Simulation summary

| compound | system | functional | remark | result |
|---|---|---|---|---|
| α-cristobalite SiO2(101) with 4.9 single silanols per nm² | reaction O-SiF3* + H2O → O-SiF2(OH)* + HF (co-reactant's ligand exchange; following O-H* + SiF4 → O-SiF3* + HF; the grafted Si is bonded to one O of the surface), 1.63 nm² cell | transition-state theory on r2SCAN+rVV10 | this method missed its lab check on barriers; a higher saddle may lie on the way; the products lie above the transition state | log10 of the rate constant of crossing the barrier in s⁻¹ (from the adsorbed state, 300 °C) 5.7; log10 of the rate constant of crossing the barrier in s⁻¹ (from the adsorbed state, 400 °C) 6.5 |
| H-covered Si(110) | reaction H* + H* → H2(g) (recombinative desorption) at two top atoms that face each other across a trough (Si-H and Si-H), 1.25 nm² cell | transition-state theory on HSE06-D3(BJ)//r2SCAN+rVV10 | r2SCAN+rVV10 missed its lab check on barriers | log10 of the rate constant of crossing the barrier in s⁻¹ (400 °C) -2.8; log10 of the rate constant of crossing the barrier in s⁻¹ (600 °C) 1.2; log10 of the rate constant of crossing the barrier in s⁻¹ (800 °C) 3.7; log10 of the rate constant of crossing the barrier in s⁻¹ (1000 °C) 5.5 |
| H/Ge(111) at a coverage of one H on every top-layer Ge atom | etch step (*Ge)GeCl3 → *GeCl + GeCl2(g) (GeCl2 leaving; once the site has reacted with 2 HCl), 1.25 nm² cell | transition-state theory on r2SCAN+rVV10 | this method missed its lab check on barriers | log10 of the rate constant of crossing the barrier in s⁻¹ (25 °C) -2.6; log10 of the rate constant of crossing the barrier in s⁻¹ (250 °C) 4.3; log10 of the rate constant of crossing the barrier in s⁻¹ (600 °C) 8.0 |
| β-Si3N4(0001) with 6.0 NH2 and 6.0 NH per nm² | etch step (*N)2(*NH)HfF + HF(g) → (*N)2HfF2···*NH2 (HF adding across the Hf-N back bond (to *NH); Hf in place of the reacting Si atom; the site also has a dative bond to *NH), 1.50 nm² cell | transition-state theory on HSE06-D3(BJ)//r2SCAN+rVV10 with a ωB97M-V cluster correction | r2SCAN+rVV10 missed its lab check on barriers; this method's largest rise lies between other states | log10 of the rate constant of crossing the barrier in s⁻¹ (from the adsorbed state, 25 °C) 2.2; log10 of the rate constant of crossing the barrier in s⁻¹ (from the adsorbed state, 250 °C) 7.0; log10 of the rate constant of crossing the barrier in s⁻¹ (from the adsorbed state, 600 °C) 9.6 |
| hydroxylated α-Al2O3(0001), with 15.3 bridging OH per nm² | reaction O-H* + O-TaCl4* → (O)2TaCl3* + HCl (later ligand exchange; following O-H* + TaCl5 → O-TaCl4* + HCl; the grafted Ta is bonded to one O and two OH of the surface), 1.37 nm² cell | transition-state theory on rev-vdW-DF2//r2SCAN+rVV10 | r2SCAN+rVV10 missed its lab check on barriers; a higher saddle may lie on the way; the products lie above the transition state | log10 of the rate constant of crossing the barrier in s⁻¹ (100 °C) 6.6; log10 of the rate constant of crossing the barrier in s⁻¹ (200 °C) 8.0; log10 of the rate constant of crossing the barrier in s⁻¹ (300 °C) 8.8; log10 of the rate constant of crossing the barrier in s⁻¹ (400 °C) 9.4 |